At the DFT (r2SCAN) level, an In atom (with a share of the trapped electrons; neighbours O at 2.22, 2.23 and 2.26 Å; H at 1.82 Å; nearest metal In at 2.84 Å; 1.82 Å from the defect) at an O vacancy with one H 2.5 Å away (charge -1; as H on metal; the missing O was bonded to 4 In; the metals nearest to the vacant site are In at 1.9 Å, In at 2.0 Å, In at 2.5 Å, In at 2.7 Å and Ga at 3.6 Å) in low-density non-crystalline InGaZnO4 (mass density 5.53 g/cm³) (remark: such values missed their lab check, which had only other elements; a learned potential made the glass; metals trap two of the electrons, and in HSE06 such forms are almost never as stable as charge +1; includes a lasting rearrangement of the glass) shows a C_Q(¹¹⁵In) of -336 MHz and an EFG asymmetry parameter η of 0.34.
According to harmonic transition-state theory on RPBE//rev-vdW-DF2, the reaction SiH3N(C(CH3)(NCH3))(CH3)* → Me-amd* + SiH3* on Ni/Si-terminated NiSi(010) (axes b < a < c) (Me-amd: N,N'-dimethylacetamidinate) (remark: it probably has a faster way to split) has a lg(k_fwd/s⁻¹) at 200 °C of 6.8, a lg(k_fwd/s⁻¹) at 300 °C of 7.8, a lg(k_fwd/s⁻¹) at 400 °C of 8.5 and a log10 of the probability of reaction per surface impingement from the gas at 300 °C of -8.6.
At the PBEsol (partly with r²SCAN force constants) + T-matrix and Boltzmann transport level, the Na_{i} defect in MgO (Fm-3m, no. 225) ([defect] = 1×10²⁰ cm⁻³, q = +1, ignoring scattering from mobile carriers) (remark: the same calculation in r2SCAN missed its lab check on dopants that give free carriers; the defect's scattering is probably a little low; may not be converged in the phonon mesh) shows a κ_lat at 300 K with defect-induced IFC changes alone (defect mass set to zero) of 33.7 W m-1 K-1.
According to rev-vdW-DF2, an ordered monolayer of the carboxylic acid C13H10O2 (R-COOH → RCOO* + H*, R = biphenyl-4-yl, H* on a surface anion) on clean wurtzite ZnO(10-10) slab (coverage 2.98 molecules nm⁻², 1 per surface cell) (remark: this kind of calculation missed its lab check; such tilts were far too large) has a θ_tilt of the chains (vs surface normal) of 49 °.
At the hybrid DFT (HSE06) level, interstitial Ag near the a-Al2O3/a-InGa3Zn2O8 interface (1.5 Å inward from interface 2 in amorphous InGa3Zn2O8, bonded to 4 O at q = +3 and to 3 O + 1 Zn at q = +1) (remark: one site in one model; the glass itself may hold the carrier; includes a wider rearrangement of the stack; the defect moves or rebonds away from this site; not converged with the cell's size; includes rebonding) shows a vertical trap level ET − EV(a-InGa3Zn2O8) for charge +3 → +2 of 2.22 eV, a structural relaxation energy after vertical charging, q = +3 to q = +2 of 1.42 eV and a mass-weighted structural difference between the equilibrium geometries in charge states +3 and +2 of 8.0 amu^½ Å.
According to hybrid DFT (HSE06), tetragonal (P42/nmc) HfO2 with La on 12.5% of the cation sites and compensating vacancies on 3.12% of the O sites, with the dopants filling adjacent cation planes in turn, normal to the polar phase's c axis (stress-free, Hf28La4O62 cell) (remark: not checked against measurements; the tetragonal cell is distorted, and is tetragonal only on average) has a calculated Eg (counting any defect levels) of 5.86 eV.
According to DFT (LDA), monoclinic (P21/c) Hf0.5Zr0.5O2 with La on 3.12% of the cation sites and F on 1.56% of the anion sites (stress-free, one quasi-random Zr16Hf15LaO63F cell) (remark: not checked against measurements) has a total energy relative to the ferroelectric orthorhombic phase (Pca21) of -35.8 meV per formula unit.
At the level of a mean-field microkinetic model on r²SCAN+rVV10//rev-vdW-DF2 (worse than guessing on published processes), nickel thermal ALD on Ni(111), precursor Ni(CH2CHCH2)2, second reactant O2, third reactant CH3OH (doses: 10 Pa for 2 s then 100 Pa for 10 s then 100 Pa for 10 s, with 5 s purges) (remark: this model missed its lab check; the model has no sink for the precursor's carbon, so any that stays limits growth; saturation is unsure, as dense layers rebuild the surface; self-limited growth) shows a net growth per cycle (GPC) of Ni at 200 °C of 1.6 atoms/nm² and a net growth per cycle (GPC) of Ni at 300 °C of 2.3 atoms/nm².